Si_Ir substitutional defect at the coincidence interface between IrAl(110) and O-terminated SiO2(0001) (α-quartz), solute coverage 1 atom per 1.27 nm², 10:6 coincidence cell, 0° rotation, SiO2 strained 1.4% and -0.6% / RPBE (remark: not checked against measurements; an idealized interface, with no sites tried inside the SiO2; the partner has distorted) / segregation energy from a substitutional site in bulk IrAl (negative if bound) (most stable site): -5.31 eV
Mg_Ir at the Σ3 (112)[1-10] STGB in CsCl-type IrAl, solute swapped for an Ir atom 1.4 Å from the plane of the boundary, one per 0.88 nm² of boundary area / r²SCAN (remark: not checked against measurements) / segregation energy from a substitutional site in bulk IrAl (negative if bound): -0.89 eV